First-principles data

| Formula | Symmetry | Theory | Wavenumber of the highest-lying longitudinal polar phonon [cm-1] |
|---|---|---|---|
| RbCO₂N₄ | C2/c | r2SCAN | 1470 |
| kesterite Ag₂ZnGeS₄ | - | r2SCAN | 396 |
| La2O2(SeO3) | Pc | r2SCAN | 828 |
| yttrium oxyborate (Y₃BO₆) | Cmc2₁ | r2SCAN | 929 |